Computed values

Q: What does HSE06 ΔSCF on r²SCAN geometries give for a Zn atom (neighbours O at 1.94, 1.96 and 2.07 Å; H at 1.62 Å; nearest metal Zn at 2.67 Å; 1.62 Å from the defect) at interstitial H (charge -1; as H on metal; nearest metals Zn at 1.6 Å, Zn at 1.7 Å, Ga at 2.7 Å, In at 2.9 Å and In at 3.3 Å) in amorphous InGaZnO4 (cooled at 3 K/ps) (remark: not checked against measurements; a learned potential made the glass; usually not the lowest form at this charge; without the cell's charged background, about 0.2 eV higher per unit of positive charge)?
A: The XPS chemical shift ΔEb of the Zn 2p level relative to its mean in the defect-free film is 0.12 eV.